DFT results

formula & symmetry & case & functional & spin density integrated over the atom's Voronoi cell [electrons] \\
\hline
diamond cubic Si & Fd-3m & Al on Si's site next to N on Si's site, charge -1, spin 1/2, about Cs symmetry, nucleus: Si with 4 Si at 2.33 to 2.35 Å, 2.33 Å from the atom with the most spin & PBEsol on HSE06 geometries & 0.026 \\